Calculated properties

compound & symmetry & theory & magnetic moment [μB per atom] \\
\hline
Li$_2$ZrPtSb$_2$ & P$\bar{4}$m2, tetragonal & r2SCAN+rVV10 & 0.00 \\